Ti4ZnSiN2 in No. 187 / r2SCAN / unscreened intraband plasma energy: 3.54 eV / minimum unscreened plasma energy over polarizations: 1.70 eV / lowest-energy plasmon: 15.94 eV / localised surface plasmon Q factor (−ε_1/ε_2) for 633 nm light: 0.02 / absorptance averaged over the solar spectrum in the opaque limit: 42 % / visible light transmission (VLT) through a 10 nm film: 26 %
La2GaSbO7 in No. 74 / r2SCAN / average QTAIM charge of La: 2.16 e / average QTAIM charge of Ga: 2.00 e / average QTAIM charge of Sb: 3.04 e / average QTAIM charge of O: -1.34 e
Sc2PtSi2 in C2/m / r2SCAN / net magnetization: 0.1 μB/atom
TiP2S6 in No. 43 / GW (G0W0 from r2SCAN) / theoretical E_g: 2.6 eV